{"compound": "wurtzite GaN", "space_group": "P63mc, no. 186", "system": "F_N-Mn_Ga complex, charge +1, spin 5/2, about Cs symmetry, nucleus: F with 3 Ga at 2.14 to 2.22 Å and 1 Mn at 2.29 Å, part of the defect, 2.29 Å from the atom with the most spin", "method": "r²SCAN on HSE06 geometries", "∫(ρ↑ − ρ↓) dV over the atom's Voronoi cell [electrons]": 0.066}
{"compound": "monoclinic HfO2", "system": "Sn_Hf-Cu_i complex, charge 0, spin 1/2, about C1 symmetry, nucleus: O with 1 Sn at 2.15 Å and 3 Hf at 2.15 to 2.23 Å, 2.15 Å from the atom with the most spin", "method": "DFT-HSE06", "remark": "this charge is never the stable one", "oxygen-17 hyperfine interaction tensor eigenvalue closest to zero [MHz]": -35.4, "intermediate-magnitude principal value of the ¹⁷O hyperfine tensor [MHz]": -35.5, "principal component of A(¹⁷O) with the largest absolute value [MHz]": -59.9, "core contribution to the ¹⁷O Fermi contact term [MHz]": 6.09}
{"compound": "α-quartz SiO2(0001) with a geminal silanol density of 9.7 nm⁻²", "system": "reacted HNEt2 (turned into C4H12N (with H from the slab, with no bond to the surface)), coverage 0.70 per nm²", "method": "r²SCAN on r²SCAN+rVV10 geometries", "remark": "other products may be lower", "vacuum level (VL) shift due to the adsorbate, referenced to the adsorbate-free surface [eV]": -1.06}
{"compound": "a-InGaZnO4", "system": "In atom (bonded to 6 O; 3.20 Å from the defect) at an O vacancy with one H 2.7 Å away (charge -1; as H on metal; the missing O was bonded to 1 In and 3 Zn; the metals nearest to the vacant site are In at 1.4 Å, Zn at 2.2 Å, Zn at 2.4 Å, Zn at 3.0 Å and In at 3.2 Å)", "method": "DFT-r2SCAN", "remark": "not checked against measurements; a learned potential made the glass; metals trap two of the electrons, and in HSE06 such forms are almost never as stable as charge +1; includes a lasting rearrangement of the glass; without the cell's charged background, about 0.2 eV higher per unit of positive charge; with the core hole its sign may differ", "In 1s BE shift (initial state only) vs. mean In BE of the defect-free film [eV]": -0.11, "In 1s binding energy shift in the initial-state approximation, relative to the same atom without the defect [eV]": 0.12}
{"compound": "2-atom Sb cluster on Si(100)-(2×1):H with one H on each dimer atom", "system": "lowest form found, unreacted with the surface", "method": "r²SCAN+rVV10", "remark": "this method missed its lab check; rests on an intact structure that is metastable against reacting with the surface", "E_b/n relative to isolated adatoms (positive = attractive) [eV]": 1.32, "energy required to detach a single atom from the cluster onto the bare surface as an isolated adatom [eV]": 2.65, "mean adsorption energy per atom relative to free atoms (positive = exothermic) [eV]": 1.55}
{"compound": "elementary step SiH3Cl* → SiH3* + Cl* on the Cl-precovered (9.2 per nm²) Si-terminated TaSi2(10-12) surface", "system": "1.53 nm² cell", "method": "rev-vdW-DF2", "remark": "this method missed its lab check on clean surfaces' barriers; the layer has a lower arrangement that the search missed; the barrier may be too high, as the path starts above the reactants' lowest state; the surface itself rearranges; counts from the reactant's rearranged layer; the top may be too high, as its layer is in a higher form than the reactant's; may include a further rebuilding of the surface; the layer is metastable", "E_TS − E(gas-phase reactant) [eV]": 2.59}
{"compound": "4H-SiC", "space_group": "P63mc", "system": "S on C's site next to a vacancy of C, 4H polytype, charge 0, on the C site with 4 Si at 1.88 to 1.90 Å, atom: Si with 2 C at 2.20 to 2.21 Å, 3 Si at 2.28 to 2.45 Å and 1 S at 2.45 Å, 2.4 Å from the defect", "method": "HSE06 ΔSCF on r²SCAN geometries", "remark": "such values missed their lab check; the frozen core may make Si's shifts 10 to 20% too large", "Si 2p core-level shift relative to the same site in the perfect crystal [eV]": -0.82, "ΔE_B(Si 2p) relative to the perfect-crystal Si site average [eV]": -0.84}
{"compound": "α-Al2O3(0001) (hydroxylated, bridging OH: 15.3 nm⁻²)", "system": "band of the bend of OH bonded to two Al and Zn (the 3rd highest in wavenumber of 3 such; 2 modes per cell) at the reacting site after the step O-SiMe3* + ZnEt2 → O-ZnEt* + SiMe3Et (earlier: SiMe3(NMe2) binds at O-H and loses NMe2 as HNMe2), 1.4 nm² cell", "method": "r²SCAN+rVV10", "remark": "the product may have lower forms", "band composition (share of the assigned motion) [%]": 79}
{"compound": "Ru(0001) with a quarter monolayer of atomic oxygen adsorbed at hcp hollows in a (2×2) arrangement", "system": "C atom (in a molecule with no bond to the surface; bonded to 3 H and Si; 3.2 Å above the adsorbate-free surface's top heavy atom; one of 2 alike) of intact adsorbed SiMe3(OMe), coverage 0.99 per nm²", "method": "r²SCAN ΔSCF on r²SCAN+rVV10 geometries", "remark": "its lab check passed, but had no case like this; the hole is probably overscreened in this small cell", "binding energy of the C 1s photoemission line (zero at the Fermi level, calibrated using one measured line) [eV]": 284.50}
{"compound": "0.25 ML O(fcc)/Ir(111)-(2×2)", "system": "Cl atom (bonded to Nb, and to Ir of the surface; one of 2 alike) of intact adsorbed NbCl5, coverage 0.98 per nm²", "method": "PBEsol ΔSCF on r²SCAN+rVV10 geometries", "remark": "its lab check passed, but had no case like this; partly dissociated, with a bond stretched by over 18%; at best metastable, as a reacted form is lower; a bond of the surface opens", "binding energy of the Cl 2p3/2 photoemission line (zero at the Fermi level, calibrated using one measured line) [eV]": 197.90}
{"compound": "[Ag(C2H8N2)2]⁺ in aqueous solution", "system": "roughly tetrahedral, singlet, ligand bound by 4 amine N; ligand, in any protonation state: ethylenediamine", "method": "B3LYP-D4/C-PCM with no outer waters", "distance from the most positive H to its bonded N atom [Å]": 1.020, "zero-point energy [kJ mol⁻¹]": 592.8, "ligancy of Ag": 4}
{"compound": "In-Ga-Zn oxide (amorphous, 1:1:4 metal atomic ratio)", "system": "O atom (bonded to 2 In and 2 Zn; 2.58 Å from the defect) at an O vacancy (charge +2; the missing O was bonded to 1 In, 1 Ga and 2 Zn; nearest metals Zn at 2.6 Å, In at 2.6 Å, Ga at 2.7 Å, Zn at 2.8 Å and Ga at 3.2 Å)", "method": "DFT-r2SCAN", "remark": "not checked against measurements; a learned potential made the glass; without the cell's charged background, about 0.2 eV higher per unit of positive charge; with the core hole its sign may differ", "O 1s BE shift (initial state only) vs. mean O BE of the defect-free film [eV]": 1.32, "O 1s binding energy shift in the initial-state approximation, relative to the same atom without the defect [eV]": 0.53}
{"compound": "monoclinic Hf0.5Zr0.5O2, space group P21/c, doped with praseodymium (18.8% of cation sites) and containing 4.69% compensating oxygen vacancies", "system": "stress-free, one quasi-random Hf13Zr13Pr6O61 cell", "method": "r²SCAN+rVV10", "one third of the trace of the static dielectric tensor at fixed strain": 19.4, "lowest principal static κ at fixed strain": 16.7, "median principal value of the static relative permittivity tensor, constant strain": 19.7, "greatest principal value of the static relative permittivity tensor at zero strain change": 21.9}
{"compound": "the reaction Rh(hfac)(CO)2(g) + 5/3 O3(g) → Rh(s) + 5/2 CF2O(g) + 2 CO2(g) + 5/2 CO(g) + HF(g)", "system": "hfac: hexafluoroacetylacetonate", "method": "ωB97M(2) with measured sublimation enthalpies", "remark": "the same calculation in ωB97M-V missed its lab check", "ΔH_r at 298 K [eV]": -12.90}
{"compound": "CH3C* → CH3* + C* on aluminum/copper-terminated θ-CuAl2(101)", "method": "r²SCAN+rVV10//rev-vdW-DF2", "remark": "the same calculation in rev-vdW-DF2 missed its lab check", "activation energy from the adsorbed reactant [eV]": 1.61}
{"compound": "amorphous In-Zn oxide (In:Zn = 1:1)", "system": "In atom (bonded to 5 O; 3.59 Å from the defect) at interstitial H (charge -1; as a hydroxyl; nearest metals In at 2.6 Å, In at 2.7 Å, In at 3.2 Å, In at 3.2 Å and In at 3.4 Å)", "method": "DFT-r2SCAN", "remark": "not checked against measurements; a learned potential made the glass; it may ionize in a larger cell; metals trap two of the electrons, and in HSE06 such forms are almost never as stable as charge +1; without the cell's charged background, about 0.2 eV higher per unit of positive charge; with the core hole its sign may differ", "In 1s BE shift (initial state only) vs. mean In BE of the defect-free film [eV]": -0.13, "In 1s binding energy shift in the initial-state approximation, relative to the same atom without the defect [eV]": 0.04}
{"compound": "monoclinic ZrO2", "system": "Ga_Zr-Nb_Zr complex, charge +1, spin 1/2, about C1 symmetry, nucleus: O with 1 Ga at 2.15 Å and 2 Zr at 2.27 to 2.31 Å, with the most spin", "method": "DFT-HSE06", "remark": "a lower, rearranged state exists", "oxygen-17 hyperfine interaction tensor eigenvalue closest to zero [MHz]": 79.6, "intermediate-magnitude principal value of the ¹⁷O hyperfine tensor [MHz]": 81.7, "principal component of A(¹⁷O) with the largest absolute value [MHz]": -308, "core contribution to the ¹⁷O Fermi contact term [MHz]": 111}
{"compound": "the reactant complex of the gas-phase insertion NbH3Cp2 + SiCl2 → NbH2(SiHCl2)Cp2", "system": "singlet", "method": "ωB97X-D3(BJ)", "S − ΣS(free reactants) at 298 K, 1 bar [J/(mol K)]": -165.9, "Hirshfeld charge of the first reactant fragment [e]": 0.30}
{"compound": "one Mg atom on suspended single-layer 1H-MoTe2 with two vertically aligned Te vacancies, one per face", "method": "r²SCAN+rVV10", "remark": "not checked against measurements; may not be converged; assumes that the spin changes freely; leaving the opening costs more; at its deepest site the atom has taken the place of one Mo, which it pushed off", "E_b for penetration through the sheet, from the most stable site [eV]": 0.72}
{"compound": "β-Si3N4", "system": "O_N-O_i complex, on the N site with 3 Si neighbours at a mean 1.73 Å, net spin 1 μB at charge 0 and 0 μB at charge -1", "method": "DD-r²SCAN", "remark": "from an extrapolated curve; such barriers missed their lab check, and real ones can be far lower", "Marcus electron-capture barrier, q = 0 [eV]": 1.95, "classical barrier for hole capture at charge state -1 (configuration-coordinate diagram) [eV]": 0.01, "E_b (Marcus), hole capture, q = -1 [eV]": 0.02}
{"compound": "Sc2O3 (amorphous)", "system": "one Kr atom, at one cell's bottleneck, in a ring of 5 Sc and 5 O atoms, centred 1.16 Å from the nearest atom of the undisturbed glass, closest contact Kr to O 2.52 Å", "method": "r²SCAN+rVV10", "remark": "a learned potential made the glass; bonds of the glass change; a lower path may be missing", "jump length across the barrier [Å]": 3.2, "maximum net displacement of a glass atom in the jump over the barrier [Å]": 0.6, "single-hop migration barrier from the shallower site (coarser settings) [eV]": 0.37, "diffusion barrier of that individual hop from its more stable site, with coarser settings [eV]": 1.32}
{"compound": "2H-AlN", "system": "Ta_Al, charge +1, 1 unpaired electron, no free-carrier scattering, 1e20 defects/cm³", "method": "HSE06 (partly with r²SCAN force constants) + T-matrix and Boltzmann transport", "remark": "the same calculation in r2SCAN missed its lab check on dopants that give free carriers; the defect's scattering is probably a little low; leaves out scattering by the defect's spin or reorientation; from a small supercell, whose images affect the defect strongly; the force constants are rough", "average inverse relaxation time for phonon-defect scattering at 2 THz [ns⁻¹]": 39, "average inverse relaxation time for phonon-defect scattering at 3 THz [ns⁻¹]": 270, "average inverse relaxation time for phonon-defect scattering at 4 THz [ns⁻¹]": 190, "average inverse relaxation time for phonon-defect scattering at 6 THz [ns⁻¹]": 85, "average inverse relaxation time for phonon-defect scattering at 8 THz [ns⁻¹]": 97, "average inverse relaxation time for phonon-defect scattering at 12 THz [ns⁻¹]": 100}